Calculated properties

| crystal | theory | result |
|---|---|---|
| Mo₀.₅W₀.₅Se₂/WTeSe vdW heterojunction | r²SCAN+rVV10 with HSE06 band edges | electron barrier from WTeSe into Mo₀.₅W₀.₅Se₂ 0.221 eV |
| WSeS/PtSeTe vdW heterojunction | r²SCAN+rVV10 with HSE06 band edges | electron barrier from PtSeTe into WSeS -0.212 eV |